When an ordered monolayer of the carboxylic acid C19H38O2 (R-COOH → RCOO* + ½ H2, R = octadecyl) on pristine (111) facet of Al (4.15 molecules per nm², 2 per cell) is calculated with optB88-vdW on rev-vdW-DF2 geometries (remark: not checked against measurements; noisy by about 0.05 eV), the work function of the unfunctionalized surface is 4.21 eV.
When an ordered monolayer of the phosphonic acid C8H19O3P (R-PO(OH)2 → RPO3H* + H*, R = octyl, H* on a surface anion) on clean RuO2(110) (2.55 molecules per nm², 1 per cell) is calculated with optB88-vdW on rev-vdW-DF2 geometries (remark: not checked against measurements; r2SCAN+rVV10's magnetism here may be an artefact; noisy by about 0.05 eV), the work function of the unfunctionalized surface is 5.75 eV.
We ran optB88-vdW on rev-vdW-DF2 geometries on an ordered monolayer of the thiol C12H10S (R-SH → RS* + ½ H2, R = biphenyl-4-yl) on pristine (0001) facet of Co (4.76 molecules per nm², 2 per cell) (remark: not checked against measurements; noisy by about 0.05 eV) and found that its work function of the unfunctionalized surface is 5.23 eV.
When an ordered monolayer of the amine C8H19N (R-NH2 → RNH2*, R = octyl) on β-Mo2N, clean (001) surface (3.69 molecules per nm², 2 per cell) is calculated with rev-vdW-DF2 (remark: not checked against measurements; r2SCAN+rVV10's magnetism here may be an artefact), the work function of the unfunctionalized surface is 4.13 eV.
When an ordered monolayer of the thiol C8H18S (R-SH → RS* + ½ H2, R = octyl) on bare Ni(111) (5.5 molecules per nm², 2 per cell) is calculated with optB88-vdW on rev-vdW-DF2 geometries (remark: not checked against measurements; noisy by about 0.05 eV), the work function of the unfunctionalized surface is 5.39 eV.
We ran BEEF-vdW on rev-vdW-DF2 geometries on an ordered monolayer of the sulfonic acid C12H26O3S (R-SO3H → RSO3* + ½ H2, R = dodecyl) on bare Pt(111) (5 molecules per nm², 1 per cell) (remark: not checked against measurements) and found that its work function of the unfunctionalized surface is 5.92 eV.
We ran optB88-vdW on rev-vdW-DF2 geometries on an ordered monolayer of the phosphonic acid C11H23O3P (R-PO(OH)2 → RPO3H* + ½ H2, R = undec-10-enyl) on pristine (111) facet of Ag (4.63 molecules per nm², 1 per cell) (remark: not checked against measurements; noisy by about 0.05 eV) and found that its work function of the unfunctionalized surface is 4.80 eV.
When an ordered monolayer of the thiol C4H10S (R-SH → RS* + ½ H2, R = butyl) on bare θ-TaN(0001), Ta termination (4.48 molecules per nm², 1 per cell) is calculated with BEEF-vdW on rev-vdW-DF2 geometries (remark: not checked against measurements), the work function of the unfunctionalized surface is 5.26 eV.
We ran optB88-vdW on rev-vdW-DF2 geometries on an ordered monolayer of the phosphonic acid C6H6F9O3P (R-PO(OH)2 → RPO3H* + ½ H2, R = 1H,1H,2H,2H-perfluorohexyl) on pristine (100) facet of Cu (3.16 molecules per nm², 1 per cell) (remark: not checked against measurements; noisy by about 0.05 eV) and found that its work function of the unfunctionalized surface is 4.87 eV.
When an ordered monolayer of the thiol C18H38S (R-SH → RS* + ½ H2, R = octadecyl) on bare ZrN(100) (4.77 molecules per nm², 1 per cell) is calculated with optB88-vdW on rev-vdW-DF2 geometries (remark: not checked against measurements; noisy by about 0.05 eV), the work function of the unfunctionalized surface is 2.71 eV.
When an ordered monolayer of the carboxylic acid C9H18O2 (R-COOH → RCOO* + ½ H2, R = octyl) on bare WC(0001), ending in W (3.9 molecules per nm², 2 per cell) is calculated with BEEF-vdW on rev-vdW-DF2 geometries (remark: not checked against measurements), the work function of the unfunctionalized surface is 5.11 eV.
When an ordered monolayer of the phosphonic acid C12H27O3P (R-PO(OH)2 → RPO3H* + ½ H2, R = dodecyl) on pristine (110) facet of Nb (5.21 molecules per nm², 2 per cell) is calculated with optB88-vdW on rev-vdW-DF2 geometries (remark: not checked against measurements; noisy by about 0.05 eV), the work function of the unfunctionalized surface is 4.70 eV.
We ran BEEF-vdW on rev-vdW-DF2 geometries on an ordered monolayer of the alcohol C8H18O (R-OH → RO* + ½ H2, R = octyl) on pristine (111) facet of Ir (4.49 molecules per nm², 2 per cell) (remark: not checked against measurements) and found that its work function of the unfunctionalized surface is 5.72 eV.
When an ordered monolayer of the alcohol C12H26O (R-OH → RO* + ½ H2, R = dodecyl) on clean TiN(100) (4.48 molecules per nm², 2 per cell) is calculated with optB88-vdW on rev-vdW-DF2 geometries (remark: not checked against measurements; noisy by about 0.05 eV), the work function of the unfunctionalized surface is 3.19 eV.
When an ordered monolayer of C6H6O (R-OH → RO* + ½ H2, R = phenyl) on pristine (110) facet of Ta (4.35 molecules per nm², 2 per cell) is calculated with BEEF-vdW on rev-vdW-DF2 geometries (remark: not checked against measurements), the work function of the unfunctionalized surface is 5.00 eV.
We ran rev-vdW-DF2 on an ordered monolayer of the thiol C11H24OS (R-SH → RS* + ½ H2, R = 11-hydroxyundecyl) on pristine (111) facet of Au (3.92 molecules per nm², 2 per cell) (remark: not checked against measurements; without the herringbone reconstruction) and found that its work function of the unfunctionalized surface is 5.49 eV.
When an ordered monolayer of the carboxylic acid C5H10O2 (R-COOH → RCOO* + ½ H2, R = butyl) on pristine (0001) facet of Ti (5.39 molecules per nm², 2 per cell) is calculated with rev-vdW-DF2 (remark: not checked against measurements; r2SCAN+rVV10's magnetism here may be an artefact), the work function of the unfunctionalized surface is 4.59 eV.
We ran optB88-vdW on rev-vdW-DF2 geometries on an ordered monolayer of the phosphonic acid C8H19O3P (R-PO(OH)2 → RPO3H* + ½ H2, R = octyl) on pristine (0001) facet of Re (5.08 molecules per nm², 1 per cell) (remark: not checked against measurements; noisy by about 0.05 eV) and found that its work function of the unfunctionalized surface is 5.25 eV.